Simulation summary

When Ag4HfTe4 [I-42m] is calculated with r2SCAN+rVV10, the Te 5p PDOS per atom integrated over occupied states is 4.6 and the normalized first moment of the occupied Te 5p projected density of states about the VBM is -2.55 eV.

When La2ScAl3 [R-3m] is calculated with r²SCAN, the La 5d PDOS per atom integrated over occupied states is 2.3, the DOS-weighted average of E − E_F over occupied La 5d states is -1.69 eV, the La 4f PDOS per atom integrated over occupied states is 0.1, the DOS-weighted average of E − E_F over occupied La 4f states is -1.06 eV, the Sc 3d PDOS per atom integrated over occupied states is 1.7 and the DOS-weighted average of E − E_F over occupied Sc 3d states is -1.21 eV.

When Ni7Al [Fm-3m] is calculated with r²SCAN, the Ni 3d PDOS per atom integrated over occupied states is 8.8, the DOS-weighted average of E − E_F over occupied Ni 3d states is -2.24 eV, the Al 3p PDOS per atom integrated over occupied states is 2.6 and the DOS-weighted average of E − E_F over occupied Al 3p states is -4.48 eV.

We ran r²SCAN on Ca2Au15Sn2 [R-3m] and found that its Au 5d PDOS per atom integrated over occupied states is 9.8, its DOS-weighted average of E − E_F over occupied Au 5d states is -4.49 eV, its Sn 5s PDOS per atom integrated over occupied states is 1.7, its DOS-weighted average of E − E_F over occupied Sn 5s states is -7.14 eV, its Sn 5p PDOS per atom integrated over occupied states is 2.8 and its DOS-weighted average of E − E_F over occupied Sn 5p states is -3.35 eV.

When La2Ir3CuSb4 [P-4m2] is calculated with r²SCAN, the La 5d PDOS per atom integrated over occupied states is 2.2, the DOS-weighted average of E − E_F over occupied La 5d states is -2.55 eV, the La 4f PDOS per atom integrated over occupied states is 0.2, the DOS-weighted average of E − E_F over occupied La 4f states is -1.65 eV, the Ir 5d PDOS per atom integrated over occupied states is 8.2 and the DOS-weighted average of E − E_F over occupied Ir 5d states is -2.86 eV.

We ran r²SCAN on Dy2Al3Ge4 [Cmce] and found that its Ge 4p PDOS per atom integrated over occupied states is 3.0 and its DOS-weighted average of E − E_F over occupied Ge 4p states is -3.57 eV.

We ran r2SCAN+rVV10 on Cs4AgAuSb2 [C2/m] and found that its Sb 5s PDOS per atom integrated over occupied states is 1.7, its normalized first moment of the occupied Sb 5s projected density of states about the VBM is -8.22 eV, its Sb 5p PDOS per atom integrated over occupied states is 4.5 and its normalized first moment of the occupied Sb 5p projected density of states about the VBM is -1.13 eV.

When VRuRhAl [F-43m] is calculated with r²SCAN, the V 3d PDOS per atom integrated over occupied states is 3.7, the DOS-weighted average of E − E_F over occupied V 3d states is -2.68 eV, the Ru 4d PDOS per atom integrated over occupied states is 7.5, the DOS-weighted average of E − E_F over occupied Ru 4d states is -3.21 eV, the Rh 4d PDOS per atom integrated over occupied states is 8.3 and the DOS-weighted average of E − E_F over occupied Rh 4d states is -3.80 eV.

When Sc4SnSbTe2 [P2/m] is calculated with r2SCAN+rVV10, the Sb 5s PDOS per atom integrated over occupied states is 1.6, the DOS-weighted average of E − E_F over occupied Sb 5s states is -10.01 eV, the Sb 5p PDOS per atom integrated over occupied states is 4.0, the DOS-weighted average of E − E_F over occupied Sb 5p states is -3.04 eV, the Te 5s PDOS per atom integrated over occupied states is 1.7 and the DOS-weighted average of E − E_F over occupied Te 5s states is -12.56 eV.

When Ba2Pt4ZnSb3 [P-4m2] is calculated with r²SCAN, the Sb 5s PDOS per atom integrated over occupied states is 1.7, the DOS-weighted average of E − E_F over occupied Sb 5s states is -9.97 eV, the Sb 5p PDOS per atom integrated over occupied states is 3.7 and the DOS-weighted average of E − E_F over occupied Sb 5p states is -3.73 eV.

When V2Fe3Al3 [Immm] is calculated with r²SCAN, the V 3d PDOS per atom integrated over occupied states is 4.0, the DOS-weighted average of E − E_F over occupied V 3d states is -1.88 eV, the Fe 3d PDOS per atom integrated over occupied states is 6.9, the DOS-weighted average of E − E_F over occupied Fe 3d states is -2.41 eV, the Al 3p PDOS per atom integrated over occupied states is 2.5 and the DOS-weighted average of E − E_F over occupied Al 3p states is -3.79 eV.

We ran r²SCAN on NbRuAu [Cmcm] and found that its Nb 4d PDOS per atom integrated over occupied states is 4.1, its DOS-weighted average of E − E_F over occupied Nb 4d states is -2.93 eV, its Ru 4d PDOS per atom integrated over occupied states is 7.3, its DOS-weighted average of E − E_F over occupied Ru 4d states is -2.83 eV, its Au 5d PDOS per atom integrated over occupied states is 9.6 and its DOS-weighted average of E − E_F over occupied Au 5d states is -5.13 eV.